crystal, space group, system, functional, remark, result
Al2CaPt3, "P6/mmm, no. 191", "neutral Ca_i defect, 36-atom cell, μi = μi(pure element)", PET-MAD-S 1.6 (machine-learned potential), -, defect formation energy 0.18 eV
NbVO5, P21/m, "(010) surface, 7.4 Å film", r2SCAN meta-GGA, -, surface energy 0.61 J m-2
Cu2PdY3(110), "P4/mmm, no. 123", slab thickness = 4.9 Å, GGA-PBEsol, -, work function φ 3.10 eV
PtNi5, P-3m1, "(10-10) surface, 4.4 Å film", GGA-PBEsol, -, computed band-gap energy 0.00 eV
TaTe6Zr2, "C2/m, no. 12", -, HSE06+D3(BJ), -, formation energy per atom -0.80 eV per atom
LaNi2PSn(100), "P4/nmm, no. 129", slab thickness = 10.6 Å, HSEsol, -, DOS within ~0.2 eV of EF 0.444 states/eV per atom
Hf2Se4Te2Ti, "Cm, no. 8", "free-standing 2D crystal, layer count 1", MS-B86bl, -, DOS within ~0.2 eV of EF 0.240 states/eV per atom
Ag2In4LaPd(10-10), "R-3m, no. 166", slab thickness = 5.4 Å, HSE06 hybrid DFT, -, computed band-gap energy 0.00 eV
BaNiSn2, R-3m, -, r2SCAN+rVV10, -, formation energy per atom -0.52 eV per atom
Hf2In2TiZr3, "Fmmm, no. 69", -, r2SCAN meta-GGA, -, DOS within ~0.4 eV of EF 0.931 states/eV per atom; formation energy referenced to the P4/mmm phases of HfTi2In and HfZr2In 14.85 meV per atom
Ge2Ir2Sr(100), "I4/mmm, no. 139", slab thickness = 8.4 Å, HISS, doubtful, work function φ 4.07 eV
Nb3S4, "P63/m, no. 176", "Al_Nb defect, 1 out of 12", GFN1-xTB (tight binding), -, DOS within ~0.4 eV of EF 0.910 states/eV per atom
Rb2TcBr2I4, C2/m, "(001) surface, 6.3 Å film", HSE06 hybrid DFT, doubtful: it includes the strain energy of another functional's geometry, surface energy 0.05 J m-2
Ge6Mn6Y(10-11), "P6/mmm, no. 191", slab thickness = 3.9 Å, GGA-PBEsol, -, surface energy 1.77 J m-2
As2Ge3P, "C2/m, no. 12", "free-standing 2D crystal, layer count 1", PBEsol+D3(BJ), doubtful: it includes the strain energy of another functional's geometry, formation energy per atom 0.16 eV per atom
Ba2HN(11-20), "P-3m1, no. 164", slab thickness = 5.8 Å, HSE06 hybrid DFT, -, IP 2.24 eV